Simulation summary

With G0W0 with spin-orbit coupling, we obtain for Bi5 O12 Y3 (#217) a calculated VBM–CBM gap of 4.25 eV.
With r2SCAN meta-GGA, we obtain for Be4 Cu6 Th1 Y1 (#191) a calculated VBM–CBM gap of 0.00 eV.
Calculations on potassium tetratungstate (#147) with HSE06 hybrid DFT yield a calculated VBM–CBM gap of 3.37 eV.
Calculations on Ag1 Al1 Cs2 F6 (#225) with r2SCAN+rVV10 yield a calculated VBM–CBM gap of 4.15 eV.
Calculations on MgZnO2 (I41/amd) with HSE06 hybrid DFT yield a calculated VBM–CBM gap of 3.81 eV. In the lab, Mg0.5Zn0.5O (alloy) shows a band gap of 4.5 eV (film, metastable solid solution).
With r2SCAN meta-GGA, we obtain for Mo2 Sb1 Ti1 (#129) a calculated VBM–CBM gap of 0.00 eV.
Calculations on F24 Rb14 Si4 Te3 (#146) with HSE06 hybrid DFT yield a calculated VBM–CBM gap of 3.37 eV.
Calculations on barium borophosphate (#154) with HSE06 hybrid DFT yield a calculated VBM–CBM gap of 7.62 eV.
Calculations on Co1 O4 Rh1 Tl1 (#62) with r2SCAN meta-GGA yield a calculated VBM–CBM gap of 0.00 eV.
Calculations on C7 Nb2 Sc6 (#225) with HSE06 hybrid DFT yield a calculated VBM–CBM gap of 0.00 eV.
Calculations on N2 Sc1 Y1 (#227) with HSE06 hybrid DFT yield a calculated VBM–CBM gap of 0.92 eV.
Calculations on nickel sesquioxide (#167) with HSE06 hybrid DFT yield a calculated VBM–CBM gap of 0.00 eV.